First-principles data

Compound; Functional; Remark; Result
the gas-phase reaction WOCl4 → WCl4 + O; PBE0-D3(BJ); not checked against measurements; "bond dissociation enthalpy at 298 K 569.1 kJ/mol; reaction entropy at 298 K and 1 bar 157 J/(mol K)"
gas-phase reaction Al2(C2H5)6 → 2 Al(C2H5)3; ωB97M-V//PBE0-D3(BJ); not checked against measurements; dissociation enthalpy at 298 K 95.9 kJ/mol